Simulation summary

Within HSE06, Er on Ga's site in α-Ga2O3 (R-3c) is found to have a d$_{min}$(Er–O), q = 0 of 2.10 angstrom and a distance of the Er atom from the lattice site, charge 0 of 0.19 angstrom.